Calculations on monoclinic LaSc2Br3At6 (space group Cm, No. 8) with r²SCAN (remark: doubtful: it includes the strain energy of another functional's geometry) yield a formation enthalpy of -1.61 eV/atom.
With HSE06+BSE, we obtain for rhombohedral BaLa2TiO6 (barium lanthanum titanium oxide) (space group R3, No. 146) (remark: doubtful) an Eb (lowest direct exciton) of 0.902 eV, an energy of the first bright exciton of 4.356 eV and a refractive index at 589 nm including excitonic effects of 2.200.
Calculations on monoclinic La3Y2LuSb3As3 (space group Cm, No. 8) with MACE-MPA-0 (machine-learned potential) yield an incompressibility of 61 GPa.
Calculations on rhombohedral Ga2NP (space group R3m, No. 160) (+2% uniaxial strain along [1-100]) with PBEsol (remark: doubtful) yield a ρ(300 K) of 43.3 uOhm cm.
With PET-OMat-S (machine-learned potential), we obtain for cubic intermetallic NbAgCo4 (space group F-43m, No. 216) (remark: without LO-TO splitting) a highest-frequency Γ mode without LO–TO splitting of 340 1/cm.
With PET-OMat-S (machine-learned potential), we obtain for cubic intermetallic AgZrRuRh (space group F-43m, No. 216) a formation enthalpy of -0.14 eV/atom.
Calculations on cubic RbPN2 (space group Fd-3m, No. 227) with GAM yield an incompressibility of 177 GPa.
Calculations on cubic intermetallic TaRuCoCu (space group F-43m, No. 216) with PBEsol yield a C44 of 114.2 GPa, a direction-averaged Drude plasma frequency of 4.168 eV, an orientation-averaged ρλ product of 7.066 10⁻¹⁶ Ω m² and an isotropic Poisson ratio (VRH) of 0.393.